Calculated properties

r2SCAN on r2SCAN+rVV10 geometries predicts that a surface Mo atom (bonded to 14 Mo; 2.1 Å below the surface's top heavy atom; one of 16 alike) of uncovered (110) face of molybdenum has a ground-state q_Bader(Mo) of 0.07 e and a Bader charge on core-ionised Mo, counting the hole's positive charge of -0.44 e.